DFT results

c-silicon, vacancy–H defect pair (V_Si–H_i), most stable geometry for each charge state by HSE06 -> minimum eigenvalue of the elastic dipole tensor P(q = +1), electron chemical potential at the VBM (positive for a defect that expands the host) -7.0 eV, intermediate principal value of the elastic dipole tensor (positive = expansive) for charge state +1, Fermi level at the VBM -7.0 eV, most positive principal value of the elastic dipole tensor for charge state +1, Fermi level pinned at the VBM (positive for an expansive defect) 7.7 eV